Compound	Symmetry	Theory	Result
Co1 Cr1 O3	R3c, no. 161	r2SCANh	electronic band gap (r2SCANh hybrid meta-GGA) 2.32 eV
Cr1 Mg1 O7 P2	P2, no. 3	r2SCANh	electronic band gap (r2SCANh hybrid meta-GGA) 4.16 eV; offset of the lowest direct bandgap above the fundamental bandgap with the r2SCANh hybrid functional 0.00 eV
Mn1 O2 Ra1	Cmcm, no. 63	r2SCANh	electronic band gap (r2SCANh hybrid meta-GGA) 0.92 eV; offset of the lowest direct bandgap above the fundamental bandgap with the r2SCANh hybrid functional 0.00 eV
Ag2 Cr1 Cs2 S4	Ibam, no. 72	r2SCANh	electronic band gap (r2SCANh hybrid meta-GGA) 1.53 eV; offset of the lowest direct bandgap above the fundamental bandgap with the r2SCANh hybrid functional 0.02 eV
C1 Mn2 O6 Se1	Pmc2₁, no. 26	r2SCANh	electronic band gap (r2SCANh hybrid meta-GGA) 4.54 eV; offset of the lowest direct bandgap above the fundamental bandgap with the r2SCANh hybrid functional 0.12 eV
Ba1 Cl4 Cr1	I4/mcm, no. 140	r2SCANh	electronic band gap (r2SCANh hybrid meta-GGA) 3.30 eV; offset of the lowest direct bandgap above the fundamental bandgap with the r2SCANh hybrid functional 0.09 eV
Ca1 Fe1 O3	P2₁/m, no. 11	r2SCANh	electronic band gap (r2SCANh hybrid meta-GGA) 1.06 eV; offset of the lowest direct bandgap above the fundamental bandgap with the r2SCANh hybrid functional 0.41 eV
Fe5 Li9 O14	P1, no. 1	r2SCANh	electronic band gap (r2SCANh hybrid meta-GGA) 1.15 eV